{"compound": "non-crystalline Ga-Zn oxide of metal composition Ga:Zn = 1:2", "system": "O atom (of those within 4 Å) whose 1s level changes most at an O vacancy (charge 0)", "method": "LAK with a full core hole on r2SCAN geometries", "remark": "such values missed their lab check; a learned potential made the glass; some sites include a lasting rearrangement of the glass", "O K-edge XAS center-of-mass shift vs. the same atom with no defect (avg. of 28 sites) [eV]": 0.00, "ΔE_centroid (O K-edge XAS, same atom with defect minus without, min over 28 sites) [eV]": -0.36, "highest value over 28 sites of the oxygen K-edge X-ray absorption centroid shift, referenced to the same atom without the defect [eV]": 0.41, "standard deviation (1σ) of the O K-edge absorption centroid shift over 28 sites [eV]": 0.16, "O K-edge absorption centroid shift relative to the same atom without the defect, averaged over the 6 sites coordinated by 2 Ga and 1 Zn [eV]": -0.03, "O K-edge absorption centroid shift relative to the same atom without the defect, averaged over the 5 sites coordinated by 1 Ga and 2 Zn [eV]": 0.14}